At the PBEsol on HSE06 geometries level, Ca on Y's site next to Ge on Y's site in cubic Y2O3 (Ia-3) (charge +2, spin 1, on the Y site with 6 O at a mean 2.28 Å and the Y site with 6 O at a mean 2.28 Å, about C1 symmetry, nucleus: O with 1 Ge at 1.78 Å, 2 Y at 2.46 to 2.64 Å and 1 Ca at 2.68 Å, 3.08 Å from the atom with the most spin) shows an isotropic part of the ¹⁷O hyperfine tensor of -2.40 MHz, an anisotropic ¹⁷O hyperfine coupling constant b (A∥ = a + 2b) of -6.63 MHz, a ¹⁷O quadrupolar coupling constant CQ of -5.48 MHz and a Voronoi atomic spin population ρ of 0.110 electrons.